crystal & symmetry & theory & electron mean free path λ (300 K) [nm] \\
\hline
orthorhombic Zr$_{7}$Zn & Fmm2 & phonons alone in PBEsol, at 300 K & 1.4 \\
hexagonal BaPtAs & P6$_{3}$/mmc & phonons alone in PBEsol, at 300 K & 2.3 \\
trigonal Sc$_{3}$Zr$_{2}$S$_{4}$ & P$\bar{3}$m1 & phonons alone in PBEsol, at 300 K & 3.4 \\
cubic MoGe & P2$_{1}$3 & phonons alone in PBEsol, at 300 K & 1.8 \\
rhombohedral Ca$_{2}$Pd$_{3}$Sb & R$\bar{3}$m & phonons alone in PBEsol, at 300 K & 10.8 \\
ZrNiSiH & P3m1 & phonons alone in PBEsol, at 300 K & 4.2 \\
TiO & P-62m & phonons alone in PBEsol, at 300 K & 21.5 \\
B1 ThSb & - & phonons alone in PBEsol, at 300 K & 7.6 \\